According to DFT (PBEsol), Na₃Cr₃GeO₈ (space group P2/m, No. 10) (+2% axial strain in the [010] direction) has an electron effective mass m* of 1.03 m₀.
At the DFT (PBE) level, SiO2 (space group Fddd) (+0.5% uniaxial strain along [100]) shows an electron effective mass m* of 0.56 m₀. Experimentally, SiO2 (amorphous) has an electron mass of 0.5 m_e (film, tunnelling effective mass, thermally grown thin oxide, Fowler-Nordheim tunnelling).
At the DFT (PBEsol) level, Cu₂InScO₄ (space group P312, No. 149) shows an electron effective mass m* of 0.59 m₀.
At the DFT (PBE) level, defect chalcopyrite HgGa2Se4 (space group I-4) (+0.75% uniaxial strain along [001]) shows an electron effective mass m* of 0.11 m₀.
At the GLLB-SC level, monoclinic HfO₂ (space group P2₁/c, No. 14) shows an electron effective mass m* of 1.42 m₀.
At the DFT (PBEsol) level, PbSnO3 (space group P4mm) shows an electron effective mass m* of 0.26 m₀.
According to DFT (PBE), YInN2 (space group C2/m) (C2/m order) has an electron effective mass m* of 0.10 m₀.
At the DFT (PBEsol) level, K₃BiSbCl₉ (space group P3m1, No. 156) shows an electron effective mass m* of 0.91 m₀.
At the DFT (PBE) level, Zr₃Ti₂O₁₀ (space group I4/mmm, No. 139) (at 1.5 GPa) (remark: doubtful) shows an electron effective mass m* of 2.20 m₀.
At the DFT (PBE) level, gamma-Ge₃N₄ (space group Fd-3m, No. 227) (-1% axial strain in the [110] direction) shows an electron effective mass m* of 0.19 m₀.
According to DFT (PBEsol), MgZnSn₂O₆ (space group R3, No. 146) ((0001) in-plane biaxial strain of +1.5%) has an electron effective mass m* of 0.23 m₀.
According to GLLB-SC, alpha-BeCl₂ ((100) in-plane biaxial strain of +1%) has an electron effective mass m* of 0.69 m₀.